Computed values

DFT (r2SCAN) gives HfO2 in the antipolar Pbca structure with a cation-site Ce doping level of 6.25% (in-plane lattice fixed to the polar phase's (111) plane at 0% biaxial strain, most stable orientation of this phase, one Hf30Ce2O64 special quasirandom structure) (remark: not checked against measurements) a total energy difference with respect to the Pca2_1 ferroelectric film of -10.6 meV per formula unit.

HSE06 on r2SCAN+rVV10 geometries gives polar orthorhombic (Pca21) Hf0.5Zr0.5O2 (clamped to the polar phase's (001) plane at +2% biaxial strain, in its own lowest orientation, one quasi-random Hf16Zr16O64 cell) (remark: not checked against measurements) a total energy difference with respect to the Pca2_1 ferroelectric film of -11.6 meV per formula unit.

r2SCAN+rVV10 gives Gd-doped tetragonal (P42/nmc) Hf0.5Zr0.5O2 with Gd on 6.25% of cation sites and compensating vacancies on 1.56% of O sites (in-plane lattice fixed to the polar phase's (001) plane at -1% biaxial strain, most stable orientation of this phase, one Hf15Zr15Gd2O63 special quasirandom structure) (remark: this method missed its lab check; the tetragonal cell is distorted, and is tetragonal only on average) a total energy difference with respect to the Pca2_1 ferroelectric film of 28.7 meV per formula unit.

r2SCAN+rVV10 predicts that Mg:HfO2 in the antipolar Pbca phase, 3.12 cation% Mg, with compensating V_O on 1.56% of O sites (in-plane lattice fixed to the polar phase's (111) plane at +1% biaxial strain, most stable orientation of this phase, one Hf31MgO63 special quasirandom structure) (remark: not checked against measurements) has a total energy difference with respect to the Pca2_1 ferroelectric film of -10.0 meV per formula unit.

r2SCAN+rVV10 predicts that Ca-substituted m-phase Hf0.5Zr0.5O2 (P21/c) with a Ca cation fraction of 3.12% and a compensating O-vacancy fraction of 1.56% (in-plane lattice fixed to the polar phase's (001) plane at 0% biaxial strain, most stable orientation of this phase, one Zr16Hf15CaO63 special quasirandom structure) (remark: not checked against measurements) has a total energy difference with respect to the Pca2_1 ferroelectric film of -26.5 meV per formula unit.

HSE06 on r2SCAN+rVV10 geometries gives non-polar orthorhombic HfO2 (space group Pbcn) (+3% biaxial strain relative to the polar phase's (011) plane, lowest-energy orientation for this phase) (remark: not checked against measurements) a total energy difference with respect to the Pca2_1 ferroelectric film of -12.2 meV per formula unit.

RPA@r2SCAN on r2SCAN+rVV10 geometries predicts that m-ZrO2 (P21/c) (+3% biaxial strain relative to the polar phase's (001) plane, lowest-energy orientation for this phase) (remark: not checked against measurements) has a total energy difference with respect to the Pca2_1 ferroelectric film of -114.3 meV per formula unit.

DFT (r2SCAN) gives Ba-substituted m-phase HfO2 (P21/c) with a Ba cation fraction of 3.12% and a compensating O-vacancy fraction of 1.56% (in-plane lattice fixed to the polar phase's (111) plane at +1% biaxial strain, most stable orientation of this phase, one Hf31BaO63 special quasirandom structure) (remark: not checked against measurements) a total energy difference with respect to the Pca2_1 ferroelectric film of 24.4 meV per formula unit.

HSE06 on r2SCAN+rVV10 geometries predicts that Sr:HfO2 in the non-polar Pbcn phase, with Sr on 3.12% of cation sites and compensating V_O on 1.56% of O sites (in-plane lattice fixed to the polar phase's (001) plane at -3% biaxial strain, most stable orientation of this phase, one Hf31SrO63 special quasirandom structure) (remark: not checked against measurements) has a total energy difference with respect to the Pca2_1 ferroelectric film of -53.5 meV per formula unit.

HSE06 on r2SCAN+rVV10 geometries gives P42/nmc tetragonal Hf0.5Zr0.5O2 containing 6.25% titanium on the metal sites (in-plane lattice fixed to the polar phase's (001) plane at -3% biaxial strain, most stable orientation of this phase, one Hf15Zr15Ti2O64 special quasirandom structure) (remark: the same calculation in r2SCAN+rVV10 missed its lab check) a total energy difference with respect to the Pca2_1 ferroelectric film of -1.8 meV per formula unit.

DFT-LDA predicts that La-substituted m-phase Hf0.5Zr0.5O2 (P21/c) with a La cation fraction of 6.25% and a compensating O-vacancy fraction of 1.56% (in-plane lattice fixed to the polar phase's (001) plane at +1% biaxial strain, most stable orientation of this phase, one Hf15Zr15La2O63 special quasirandom structure) (remark: not checked against measurements) has a total energy difference with respect to the Pca2_1 ferroelectric film of -18.4 meV per formula unit.

DFT-LDA predicts that Al:ZrO2 in the antipolar Pbca phase, 6.25 cation% Al, with compensating V_O on 1.56% of O sites (in-plane lattice fixed to the polar phase's (111) plane at +2% biaxial strain, most stable orientation of this phase, one Zr30Al2O63 special quasirandom structure) (remark: not checked against measurements; the polar phase is strongly distorted) has a total energy difference with respect to the Pca2_1 ferroelectric film of 31.0 meV per formula unit.

DFT-LDA gives polar orthorhombic (Pca21) ZrO2 with Ba on 3.12% of the cation sites and compensating vacancies on 1.56% of the O sites (clamped to the polar phase's (001) plane at -1% biaxial strain, in its own lowest orientation, one quasi-random Zr31BaO63 cell) (remark: not checked against measurements) a total energy difference with respect to the Pca2_1 ferroelectric film of 0.0 meV per formula unit.

DFT (r2SCAN) predicts that Ca-doped polar orthorhombic ZrO2 (Pca2₁) with Ca on 3.12% of cation sites and charge-compensating vacancies on 1.56% of O sites (in-plane lattice fixed to the polar phase's (111) plane at +2% biaxial strain, most stable orientation of this phase, one Zr31CaO63 special quasirandom structure) (remark: not checked against measurements) has a total energy difference with respect to the Pca2_1 ferroelectric film of 0.0 meV per formula unit.

r2SCAN+rVV10 gives Sr-doped polar orthorhombic ZrO2 (Pca2₁) with Sr on 3.12% of cation sites and charge-compensating vacancies on 1.56% of O sites (in-plane lattice fixed to the polar phase's (111) plane at +1% biaxial strain, most stable orientation of this phase, one Zr31SrO63 special quasirandom structure) (remark: not checked against measurements) a total energy difference with respect to the Pca2_1 ferroelectric film of 0.0 meV per formula unit.

DFT-LDA gives Mg-doped tetragonal (P42/nmc) ZrO2 with Mg on 3.12% of cation sites and compensating vacancies on 1.56% of O sites (in-plane lattice fixed to the polar phase's (001) plane at -1% biaxial strain, most stable orientation of this phase, one Zr31MgO63 special quasirandom structure) (remark: the same calculation in r2SCAN+rVV10 missed its lab check) a total energy difference with respect to the Pca2_1 ferroelectric film of -1.9 meV per formula unit.